DFT results

Q: What does MACE-MPA-0+D3(BJ) (machine-learned potential) give for a free-standing 2D crystal of monoclinic In₃GaSe₄ (Pm, No. 6) (layer count 2)?
A: The cleavage energy is 0.29 J/m2.